DFT results

With EV93, we obtain for a neutral Ga vacancy (site 1 of 4) in Y2ScGa9 [P4/mmm] (24-atom cell) a density of states within about 0.4 eV of the Fermi level of 0.376 states/eV per atom.

Calculations on Bi2SnGa2 [I4/mmm] with HSE06 yield a density of states within about 0.4 eV of the Fermi level of 0.480 states/eV per atom.